{"formula": "Zn-doped rutile TiO2 (1 Zn on Ti sites and 1 on interstitial sites per 16 f.u.)", "case": "lowest-energy configuration in the search, zero-stress geometry, symmetry Cm, a ≤ b along the parent rutile axes", "xc": "PBEsol", "remark": "the same calculation in r2SCAN+rVV10 missed its lab check; the rutile cell can't hold a distortion that may lower it; undoped rutile TiO2 comes out much too soft", "a-axis soft-mode frequency [1/cm]": 117, "frequency of the soft mode polarized along b [1/cm]": 64, "polar soft-mode frequency ωSM along c [1/cm]": 76, "soft-mode fraction of the ionic dielectric tensor component ε_ion,aa": 0.20, "soft-mode fraction of the ionic dielectric constant along b": 0.23, "relative weight of the soft mode in the phonon part of the permittivity (E ∥ c)": 0.22}
{"formula": "rutile TiO2 with 4 V for Ti and 1 Ti vacancy in 16 formula units", "case": "lowest arrangement found, stress-free, space group C2, the ideal rutile cell's axes a ≤ b", "xc": "LDA", "remark": "the same calculation in r2SCAN+rVV10 missed its lab check; functionals disagree on how polar it is; the cell is polar, so this may be a frozen ferroelectric's response; undoped rutile TiO2 comes out much too soft", "a-axis soft-mode frequency [1/cm]": 38, "frequency of the soft mode polarized along b [1/cm]": 38, "polar soft-mode frequency ωSM along c [1/cm]": 63, "soft-mode fraction of the ionic dielectric tensor component ε_ion,aa": 0.53, "soft-mode fraction of the ionic dielectric constant along b": 0.53, "relative weight of the soft mode in the phonon part of the permittivity (E ∥ c)": 0.12}